Calculated properties

When randomly placed C atoms on Si sites in TiSi2 [Fddd] (2.9 per 100 lattice sites, or 4% of the Si sites) is calculated with PBEsol, the d_min(C–C) is 3.06 Å, the shortest C–Ti distance is 2.18 Å, the shortest C–Si distance is 1.89 Å, the d_min(Ti–Ti) is 2.85 Å, the shortest Ti–Si distance is 2.40 Å and the d_min(Si–Si) is 2.37 Å. When the gas-phase dissociation Mg(vinyl)Cl → MgCl + C2H3 is calculated with ωB97M-V//ωB97X-D3(BJ) (remark: not checked against measurements), the BDE(0 K) is 3.12 eV. We ran TASK on oxygen-vacancy–hydrogen complex near the interface of an amorphous HfO2 film on amorphous In3GaZn2O8 (depth in a-In3GaZn2O8 = 6.4 Å, relative to interface 1) (remark: one site in one model; the glass itself may hold the carrier; the passivant doesn't stay bonded at the defect; a nearby site is lower; a lower state of another sort isn't counted; the same calculation in HSE06 missed its lab check) and found that its ε(+3/+1) − E_VBM, a-In3GaZn2O8 is 1.66 eV. When an O atom (bonded to 2 In and 1 Zn; 2.50 Å from the defect) at an O vacancy holding one H (charge -1; as H on metal; the missing O was bonded to 4 In; nearest metals In at 1.9 Å, In at 2.1 Å, In at 2.3 Å, In at 2.6 Å and Zn at 3.1 Å) in amorphous In-Zn-O with In:Zn = 1:1 is calculated with r2SCAN (remark: such values missed their lab check; a learned potential made the glass; it may ionize in a larger cell; metals trap two of the electrons, and in HSE06 such forms are almost never as stable as charge +1), the oxygen-17 quadrupolar coupling C_Q is 5.07 MHz and the quadrupolar asymmetry parameter ηQ is 0.32. When Cd on Ga's site in free-standing monolayer GaS is calculated with dielectric-dependent range-separated hybrid r²SCAN, the stable charge state at midgap Fermi level is -1 e, the upper end of the range of stable charges is 1 e and the minimum stable charge state is -1 e. We ran RPBE on NiSi (MnP-type), (110) twin boundary, S on Ni site (1 solute atom per 0.68 nm²) (remark: not checked against measurements; the fracture surfaces are metastable) and found that its change in ideal work of separation per segregant atom, Rice-Wang thermodynamic model, segregant at its most favourable site on either fracture surface (negative if embrittling) is -3.90 eV. When a Zn atom (neighbours O at 1.86, 1.93 and 1.95 Å; nearest metal Ga at 2.91 Å; 2.83 Å from the defect) at an O vacancy (charge +2; the missing O was bonded to 2 In and 1 Zn; nearest metals In at 2.3 Å, In at 2.6 Å, Zn at 2.8 Å, Ga at 2.9 Å and Ga at 3.4 Å) in amorphous In-Ga-Zn-O (In:Ga:Zn = 3:2:1) is calculated with r²SCAN ΔSCF (remark: not checked against measurements; a learned potential made the glass; without the cell's charged background, about 0.2 eV higher per unit of positive charge), the EB(Zn 2p) − ⟨EB(Zn 2p, defect-free film)⟩ is 0.24 eV. When the reaction Rh(acac)(CO)2(g) → Rh(s) + 13/4 C(s) + 2 CO2(g) + 7/4 CH4(g) (acac: acetylacetonate) is calculated with rev-vdW-DF2 (remark: this method missed its lab check, putting depositions too far uphill), the ΔE_elec of reaction is -2.56 eV, the free energy change of the reaction at 200 °C, 1 bar of each gas is -4.16 eV, the free energy change of the reaction at 300 °C, 1 bar of each gas is -4.47 eV and the free energy change of the reaction at 400 °C, 1 bar of each gas is -4.76 eV. We ran r²SCAN-D4//ωB97X-D3(BJ) on gaseous Co(O)H2 (name: dihydridooxocobalt) (remark: not checked against measurements; a species has a lower, rearranged form; the neutral has a lower form) and found that its VIE is 9.51 eV. When the coincidence interface of Rh(111) with N-terminated wurtzite AlN(000-1) (matched at 4:3 surface cells, rotated by 30°, AlN strained by -0.1% and -0.1%) is calculated with r2SCAN (remark: not checked against measurements; an idealized interface; its electronic or magnetic state is unsure), the work of separation for cleavage within the Rh, with its interfacial layer left attached is 4.23 J/m^2. We ran harmonic transition-state theory on rev-vdW-DF2 on the reaction CHC* → CH* + C* on Si-terminated hexagonal MoSi2(10-11) (remark: this method missed its lab check on barriers) and found that its log10(kf/s⁻¹) at 200 °C is -6.9, its log10(kf/s⁻¹) at 300 °C is -3.4, its log10(kf/s⁻¹) at 400 °C is -0.8 and its log10 kb (s⁻¹ per site, unit coverages) at 300 °C is -1.8. When Be on Si's site in diamond cubic Si [Fd-3m] (charge -2, no free-carrier scattering, 1e20 defects/cm³) is calculated with r²SCAN + T-matrix and Boltzmann transport (remark: this method missed its lab check on dopants that give free carriers), the κ_lat(200 K) is 219 W/m·K, the κ_lat(400 K) is 97.3 W/m·K and the κ_lat(600 K) is 62.3 W/m·K.